At the HSE12s level, a neutral Ti vacancy in TiCoAl (Cmcm) (36-atom cell) shows a DOS near EF (about ±0.4 eV) of 0.384 states/eV per atom.
At the MS-B86bl level, the (110) surface plane of Pd₅Te (palladium telluride) (C2/m) (9.2 Å film) shows a DOS near EF (about ±0.2 eV) of 0.674 states/eV per atom.
At the DFT (PBEsol) level, a neutral C vacancy (site 1 of 3) in a sheet of CuB2C8N8 (19-atom cell, from the pure elements) shows a formation enthalpy of 2.41 eV.
At the DFT (PBEsol) level, the Mg-Zr compound Mg₃Zr₄ (I4/mmm) shows a DOS near EF (about ±0.2 eV) of 0.710 states/eV per atom.
At the DFT (PBEsol) level, the (010) surface plane of Ta₂Ti₃C₅ (tantalum titanium carbide) (Immm) (6.5 Å film) shows a work function Φ of 3.86 eV.
At the DFT-LDA level, a neutral Y vacancy in Y2Sn3Sb (I41/amd) (24-atom cell) shows a DOS near EF (about ±0.4 eV) of 0.507 states/eV per atom.
At the PET-OMat-S (machine-learned potential) level, a neutral Ta-on-W antisite in TaNbWMo (Cmm2) (36-atom cell, from the pure elements) shows a formation enthalpy of 0.02 eV.
At the r²SCAN+SOC level, neutral V_Si in BaAg₂SiSe₂Te₂ (C2) (32-atom cell, from the pure elements) (remark: doubtful: it includes the strain energy of another functional's geometry) shows a formation enthalpy of 2.46 eV.
According to GAM, the (100) Pd₇ZnSb₂As₂ surface (I4/mmm) (8.0 Å film) has a work function Φ of 4.34 eV.
According to r2SCAN meta-GGA, the (001) surface plane of NiCuTe (nickel copper telluride) (P4/nmm) (17.3 Å film) has a DOS near EF (about ±0.2 eV) of 0.538 states/eV per atom.
At the mBEEF level, a sheet of OsTlOCl4 (C2/m) (2 layers) (remark: doubtful) shows a work function Φ of 6.96 eV.
At the optB88-vdW level, the (101̄0) surface plane of W-Ag compound W₆Ag (R3̄) (6.9 Å film) shows a calculated electronic band gap of 0.00 eV.
According to r2SCAN meta-GGA, the (110) surface plane of Fe-Co-Ni compound Fe₃CoNi (P4mm) (3.5 Å film) has a magnetization M of 2.32 Bohr magnetons per atom.
At the r²SCAN+D3(BJ) level, Se_S (site 2 of 8) in TiMo₂VS₈ (titanium molybdenum vanadium sulfide) (P3m1) (1 in 24) shows a lattice constant a of 3.211 Å, a unit-cell edge length c of 24.46 Å, an average bond length at the dopant site (3 nearest neighbors) of 2.528 Å and a relative variation of the volume per atom of 0.691 %.
At the HSE06 hybrid DFT level, Ge substituting for Ga (site 3 of 4) in InGa4P4As (Imm2) (1 in 12) shows a calculated largest Eg near the Fermi energy of 1.360 eV and a calculated ε(lowest unoccupied) − ε(highest occupied) of 0.000 eV.
According to PBE0-1/3, HfPt₄S₄Se₆ (C2/m) has a calculated largest Eg near the Fermi energy of 1.794 eV and a calculated ε(lowest unoccupied) − ε(highest occupied) of 1.794 eV.
According to r2SCAN meta-GGA, Ti substituting for Hf (3-fold site) in Hf4SeS (P-6m2) (1 in 16) has a DOS near EF (about ±0.4 eV) of 0.470 states/eV per atom.
According to r²SCAN+rVV10, the (110) surface plane of Sc-Fe-Pt compound Sc₂FePt (P4/mmm) (11.2 Å film) has a magnetization M of 0.41 Bohr magnetons per atom.
According to SCAN+rVV10, TiRhAs (titanium rhodium arsenide) (F4̄3m) has a directionally averaged hole effective mass (harmonic mean) of 0.530 m_e.
At the vdW-DF-cx level, Cl_O (site 1 of 2) in Mn₂FeMoO₆ (manganese iron molybdenum oxide) (R3) (1 in 24) (remark: doubtful: it includes the strain energy of another functional's geometry) shows a substitution energy of 3.10 eV.
According to DFT (PBEsol), Pt_Co in Y-Co-Sn compound YCoSn (Pnma) (1 in 8) (remark: doubtful) has a DOS near EF (about ±0.4 eV) of 0.764 states/eV per atom, a spin polarisation in the vicinity of the Fermi level of 0.94 %, a net spin magnetization integrated over the cell of 0.396 Bohr magnetons and a maximum spin magnetic moment on a single atom of 0.635 Bohr magnetons.
According to r2SCAN meta-GGA, Ga_Ti in MgTiF₆ (magnesium titanium fluoride) (R3̄) (1 in 4) has a net spin magnetization integrated over the cell of 1 Bohr magnetons and a maximum spin magnetic moment on a single atom of 0.141 Bohr magnetons.
According to DFT (PBEsol), the (100) surface of Y4Ru3Ni (I4/mmm) (7.1 Å film) has a work function Φ of 3.84 eV.
At the r²SCAN+D3(BJ) level, the (100) Al₆P₅Sb surface (C2) (5.9 Å film) shows a calculated direct band gap of 0.402 eV.